[r2SCAN] Ta2TiSi3C6 (P3m1), neutral Ti-on-Ta antisite (site 1 of 2), 36-atom cell: avg. 1NN radial relaxation around the defect (+ outward, − inward) = -0.021 Å, maximum host-atom displacement Δr_max = 0.035 Å
[r2SCAN] SrZnB2O5 (No. 5), V_B⁰ defect, calculated in a cell of 27 atoms: avg. 1NN radial relaxation around the defect (+ outward, − inward) = -0.126 Å, maximum host-atom displacement Δr_max = 1.422 Å
[r2SCAN] PtNi3Al4 (No. 139), V_Pt⁰ defect, calculated in a cell of 32 atoms: avg. 1NN radial relaxation around the defect (+ outward, − inward) = -0.075 Å, maximum host-atom displacement Δr_max = 0.172 Å
[r2SCAN] LuScZrO5 (No. 36), V_Lu⁰ defect, calculated in a cell of 32 atoms: avg. 1NN radial relaxation around the defect (+ outward, − inward) = 0.178 Å, maximum host-atom displacement Δr_max = 0.321 Å
[r2SCAN] Sc4Pt3Ag (No. 166), V_Pt⁰ defect (14-fold site), calculated in a cell of 32 atoms: avg. 1NN radial relaxation around the defect (+ outward, − inward) = -0.010 Å, maximum host-atom displacement Δr_max = 0.048 Å
[r2SCAN] In6AlSb7 (No. 146), Al_In⁰ defect (site 2 of 2), calculated in a cell of 42 atoms: avg. 1NN radial relaxation around the defect (+ outward, − inward) = -0.129 Å, maximum host-atom displacement Δr_max = 0.135 Å
[r2SCAN] Ir2Rh3 (P-1), neutral Ir vacancy (next to 5 Ir and 7 Rh), 30-atom cell: avg. 1NN radial relaxation around the defect (+ outward, − inward) = -0.035 Å, maximum host-atom displacement Δr_max = 0.062 Å
[r2SCAN] Mg2YPd4Sn (No. 166), V_Mg⁰ defect, calculated in a cell of 32 atoms: avg. 1NN radial relaxation around the defect (+ outward, − inward) = -0.007 Å, maximum host-atom displacement Δr_max = 0.357 Å
[r2SCAN] HfPtAl (No. 157), Pt_Al⁰ defect, calculated in a cell of 27 atoms: avg. 1NN radial relaxation around the defect (+ outward, − inward) = 0.000 Å, maximum host-atom displacement Δr_max = 0.246 Å
[r2SCAN] YNi4Ga6 (No. 187), V_Ga⁰ defect (12-fold site), calculated in a cell of 33 atoms: avg. 1NN radial relaxation around the defect (+ outward, − inward) = -0.026 Å, maximum host-atom displacement Δr_max = 0.128 Å
[r²SCAN+D3(BJ)] SbBrCl3 (No. 1), V_Br⁰ defect (site 1 of 2), calculated in a cell of 30 atoms: avg. 1NN radial relaxation around the defect (+ outward, − inward) = 0.266 Å, maximum host-atom displacement Δr_max = 0.676 Å
[HSE06] Mg2Cd2HgTe5 (No. 5), Hg_Cd⁰ defect, calculated in a cell of 30 atoms: avg. 1NN radial relaxation around the defect (+ outward, − inward) = 0.002 Å, maximum host-atom displacement Δr_max = 0.005 Å